Calculated properties

According to DFT (PBEsol), Zn5MgO6 (space group P3m1, No. 156) ([1-100] axis strained uniaxially by +1.5%) has a volume of 11.9 Å³ per atom.